Calculated properties

At the ωB97M-V//r2SCAN+rVV10 with a CCSD(T) cluster correction level, the reaction O-H* + (O)2InMe* → (O)3In* + CH4 (later ligand exchange; following O-H* + InMe3 → O-InMe2* + CH4 and then O-H* + O-InMe2* → (O)2InMe* + CH4; the grafted In is bonded to two O of the surface) on amorphous SiO2 with 4.1 OH groups per square nanometer (in-plane supercell area 1.45 nm²) (remark: not checked against measurements; may be largely strain; one patch of a glass that a learned potential made) shows a ΔE to the non-interacting products (reaction energy) of 0.45 eV.

According to optB88-vdW//rev-vdW-DF2, the surface reaction MoBr4(ads) + SiI3(ads) → MoBr3(ads) + SiBrI3(ads) on Si-terminated tetragonal MoSi2(112) (remark: this method puts whole depositions too far uphill) has a ΔE_rxn (species adsorbed separately) of -0.31 eV.

At the optB88-vdW//r2SCAN+rVV10 level, the reaction Ru(C6H6)(chd) → Ru(chd)* + C6H6* (Ru(C6H6)(chd) = (benzene)(1,3-cyclohexadiene)ruthenium) at a full inhibitor layer of bis(dimethylamino)dimethylsilane (bound by SiMe2(NMe2)2 → SiC4H12N* + C2H6N*; 1.1 per nm²), less one molecule per cell, on TiN(100) (clean surface) (in-plane cell area 1.78 nm²) (remark: not checked against measurements) shows an E(adsorbed products) − E(separated reactants) of -2.08 eV.

At the rev-vdW-DF2 level, the reaction CH3C(CH)CH3* → CH3C(C)CH3* + H* on Rh(111) (remark: not checked against measurements) shows a ΔE_rxn (species adsorbed separately) of -0.51 eV.

At the r2SCAN+rVV10//rev-vdW-DF2 level, CC(CF3)O(a) → CF3CO(a) + C(a) on the ruthenium (0001) surface (remark: not checked against measurements) shows a ΔE_rxn (species adsorbed separately) of -0.19 eV.

According to HSE06-D3(BJ)//r2SCAN+rVV10, the etch step HBr(g) → Br (on 1 Mg) + H (on 1 O) (HBr splitting its H-Br bond, starting over Mg and O) on clean MgO(100) slab (1.41 nm² slab cell) (remark: not checked against measurements) has an energy of the product relative to the separated reactants of -1.68 eV.

According to r2SCAN+rVV10//rev-vdW-DF2, Mo(CH2CHCH2)(ads) → Mo(ads) + CH2CHCH2(ads) on Mo(110) (remark: this method puts whole depositions too far uphill) has a ΔE_rxn (species adsorbed separately) of -0.14 eV.

According to rev-vdW-DF2//r2SCAN+rVV10, the reaction SiHCl3 → SiHCl2* + Cl* on Ge(100)-p(2×2) (bare surface, buckled dimers) (in-plane cell area 1.28 nm²) (remark: not checked against measurements) has an E(adsorbed products) − E(separated reactants) of -1.36 eV.

According to PBE0-D3(BJ) on r2SCAN+rVV10 geometries, the reaction Si-O + HBr → Si-Br + H-O of one molecule with one Si-O bond in Si2N2O in the amorphous state (representative scissile bond of 1.63 Å, attacked Si center bearing 2 O and 2 N, departing O 2-fold coordinated by Si with a bond angle of 135°) (remark: the same calculation in r2SCAN+rVV10 missed its lab check on reaction energies; a learned potential made the glass) has a reaction energy ΔE referenced to the isolated molecule and the bare glass, negative if favorable of 1.88 eV.

According to optB88-vdW//r2SCAN+rVV10, the reaction Mo(C6H6)2 → C12H11Mo* + H* (by C-H scission) at a full inhibitor layer of butanethiol (bound by BuSH → C4H9* + S* + ½ H2; 2.7 per nm²), less one molecule per cell, on clean W(110) surface (in-plane cell area 1.48 nm²) (remark: not checked against measurements; a spectator ligand has slipped on or left its metal; a structure isn't fully relaxed; other bonds change too; the inhibitors move aside, over an unknown barrier) has an E(adsorbed products) − E(separated reactants) of -2.72 eV.

At the rev-vdW-DF2 level, CH2CHCC(ads) → CHCHCC(ads) + H(ads) on RhAl(110) with mixed Al/Rh termination (remark: not checked against measurements) shows a ΔE_rxn (species adsorbed separately) of -0.05 eV.

According to r2SCAN+rVV10//rev-vdW-DF2, the surface reaction CO2* → CO* + O* on the Si-terminated PtSi(011) surface (axes b < a < c) (remark: not checked against measurements; the surface itself rearranges) has a ΔE_rxn (species adsorbed separately) of 0.15 eV.

According to rev-vdW-DF2, the reaction COOH* → CO* + OH* on Al-terminated Al3Ti(110) (remark: not checked against measurements) has a ΔE_rxn (species adsorbed separately) of -1.22 eV.

According to r2SCAN+rVV10, the reaction HfCp(NMe2)3 → C11H22HfN3* + H* (by C-H scission; HfCp(NMe2)3 = (cyclopentadienyl)tris(dimethylamido)hafnium) at a full inhibitor layer of ethanethiol (bound by EtSH → C2H5S* + ½ H2; 6.1 per nm²), less one molecule per cell, on clean Cu(111) surface (in-plane cell area 1.48 nm²) (remark: not checked against measurements; a product has no bond to the surface, and might desorb; the inhibitors move aside, over an unknown barrier) has an E(adsorbed products) − E(separated reactants) of 0.26 eV.

At the RPBE//rev-vdW-DF2 level, the elementary step Ir(CH2CHCH2)(CO)* + * → Ir(CO)* + CH2CHCH2* on Ir(211) (remark: this method puts whole depositions too far uphill) shows a ΔE_rxn (species adsorbed separately) of -0.51 eV.

At the rev-vdW-DF2 level, the reaction AlH(N(CH3)2)2* → Al(N(CH3)2)2* + H* on Al-terminated θ-CuAl2(001) (remark: this method puts whole depositions too far uphill) shows a ΔE_rxn (species adsorbed separately) of 0.41 eV.

According to optB88-vdW//rev-vdW-DF2, SiH3Cl(ads) → SiH3(ads) + Cl(ads) on Si-terminated Mo3Si(110) (remark: not checked against measurements) has a ΔE_rxn (species adsorbed separately) of 0.13 eV.

According to optB88-vdW//rev-vdW-DF2, the reaction CHCHCHCHCH* → CHCHCH* + C2H2* on Si-terminated MnP-type RhSi(011) (axes b < a < c) (remark: not checked against measurements) has a ΔE_rxn (species adsorbed separately) of -0.14 eV.

According to rev-vdW-DF2//r2SCAN+rVV10, the reaction aniline → NHPh* + H* (by N-H scission, opening one of the surface's Si-N bonds) on a-Si3N4 slab terminated by NH2 (4.3 nm⁻²) and NH (4.3 nm⁻²) (in-plane cell area 1.16 nm²) (remark: not checked against measurements; its edge-sharing tetrahedra may be unusually reactive; one patch of a glass that a learned potential made; the slab has a lower form) has an E(adsorbed products) − E(separated reactants) of -0.63 eV.

At the optB88-vdW//rev-vdW-DF2 level, the reaction Ru(CH2C(CH)CH2)* → Ru* + CH2C(CH)CH2* on Ru/Si-terminated CsCl-type RuSi(110) (remark: this method puts whole depositions too far uphill) shows a ΔE_rxn (species adsorbed separately) of 1.11 eV.

At the HSE06-D3(BJ)//r2SCAN+rVV10 level, the etch step (*Si)2SiCl2 → the surface without it + SiCl2(g) (SiCl2 leaving; once the site has reacted with 1 HCl) on mono-Cl-terminated Si(111), one Cl per top-layer Si (1.15 nm² slab cell) (remark: not checked against measurements; includes the strain of a crowded layer) shows a reaction energy with the products still adsorbed of 1.87 eV.

According to HSE06-D3(BJ)//r2SCAN+rVV10, the reaction AcOH → OAc* + H* (by O-H scission; AcOH = acetic acid) on wurtzite CoO(0001) with 5.7 bridging OH per nm² (a model of native cobalt oxide) (in-plane cell area 1.40 nm²) (remark: not checked against measurements) has a ΔE, separated reactants → adsorbed products, annealed surface of -1.76 eV.

At the rev-vdW-DF2 level, CHOH(ads) → COH(ads) + H(ads) on Si-terminated TaSi2(10-12) (remark: not checked against measurements; the surface itself rearranges) shows a ΔE_rxn (species adsorbed separately) of -0.02 eV.

According to optB88-vdW//rev-vdW-DF2, *CH2OH → *CHOH + *H on t-WSi2(112) (tetragonal phase, Si-terminated) (remark: not checked against measurements; the surface itself rearranges) has a ΔE_rxn (species adsorbed separately) of 0.16 eV.